Computed values

AlB2-type chromium diboride was studied in PBEsol+DMFT, where its largest lasting moment of a d shell in the paramagnet equals 1.058 μB and its largest instantaneous moment of a d shell equals 2.147 μB.
Within PBEsol+DMFT, VRu3Te6 (R-3) is found to have a largest lasting moment of a d shell in the paramagnet of 0.457 μB, a largest instantaneous moment of a d shell of 1.972 μB and a mass enhancement of the quasiparticles of 1.266.
An antimony-for-iridium substitution (Sb(Ir)) in A15 Nb3Ir (12.5% Sb substitution) was studied in PBEsol+DMFT, where its largest lasting moment of a d shell in the paramagnet equals 0.093 μB and its largest instantaneous moment of a d shell equals 1.734 μB.
Within PBEsol+DMFT, the Ta2VO6(010) surface (No. 12) (3.7 Å slab) is found to have a largest lasting moment of a d shell in the paramagnet of 2.929 μB and a largest instantaneous moment of a d shell of 3.000 μB.